Calculations on Zn substituting for Al near the a-Al2O3/a-InGa3Zn2O8 interface (at a depth of 4.8 Å in amorphous Al2O3 from interface 2, 5-fold coordinated by O) with HISS (remark: one site in one model; shallow levels aren't counted; a stable charge may be missing) yield a stable charge state across the a-InGa3Zn2O8 band gap of -1 e.
With r²SCAN, we obtain for Hf substituting for Ga near the a-HfO2/a-InGa3Zn2O8 interface (at a depth of 0.7 Å in amorphous InGa3Zn2O8 from interface 2, 4-fold coordinated by O) (remark: one site in one model; shallow levels aren't counted) a stable charge state across the a-InGa3Zn2O8 band gap of 1 e.